DFT results

formula; symmetry; case; method; remark; result; experiment
Ba2ZrNbO6; Pmma; superlattice with 2/2 periodicity; SCAN+rVV10; -; N(E) within ~0.4 eV of EF 0.159 states/eV per atom; -
NiAs-type aluminum arsenide; P63/mmc; -; r2SCAN; -; "lattice parameter a 3.755 Å; unit-cell parameter c 5.918 Å; density ρ 4.684 g/cm^3; mean nearest-neighbour distance 2.625 Å; mean bond length at the As site for 6-fold coordination 2.625 Å"; AlAs (phase not stated): density 3760 kg/m³, or 3.76 g/cm³ (4 K)
TiNb2Cd; P42/mmc; -; SevenNet-l3i5 (machine-learned potential); -; cell volume per atom 18.6 Å³ per atom; -
Ti2Pt; I4/mmm; -; PET-OMat-S (machine-learned potential); -; "polycrystalline shear modulus in the Voigt-Reuss-Hill approximation 59.73 GPa; E_Hill 158.4 GPa; elastic tensor component C11 210.5 GPa; elastic tensor component C12 153.7 GPa; elastic tensor component C13 110.0 GPa; elastic tensor component C33 204.0 GPa"; -
Mg2Ga2S5; -; 2D sheet; HSE06+D3; -; computed minimum direct band gap 2.570 eV; -
Cu2InAlS2Se2; P1; -; optB88-vdW; -; electron effective mass m* 0.11 mₑ; -
HfTiGe; P4/nbm; superlattice with 2/2 periodicity; r2SCAN; doubtful: the average over energy may be far from the value at the Fermi level itself, and can even change the other way; N(E) within ~0.4 eV of EF 0.470 states/eV per atom; -
Cs2Au2TeSe; Amm2; superlattice with 1/1 periodicity; HSE06; -; orientationally averaged effective hole mass (harmonic average) 0.752 mₑ; -
CoSe (cobalt(II) selenide); -; 2D sheet, 180°-twisted bilayer, Se-on-Se stacking; rVV10; -; work function Φ 4.54 eV; -
Ta2VRu; P4/mmm; -; PBEsol+DMFT; -; "largest lasting magnetic moment of any d shell in the paramagnetic regime 0.182 μ_B; maximum instantaneous local moment of a d shell 1.811 μ_B; quasiparticle mass renormalization 1.157"; -
SrCuP; P-6m2; -; r2SCAN; -; "lattice parameter a 4.072 Å; unit-cell parameter c 4.338 Å; density ρ 4.856 g/cm^3; mean nearest-neighbour distance 2.633 Å; mean bond length at the Cu site for 3-fold coordination 2.351 Å"; -
Zr2Ir4SnSi; C2/m; 2 + 2 superlattice; PBEsol; -; N(E) within ~0.4 eV of EF 0.547 states/eV per atom; -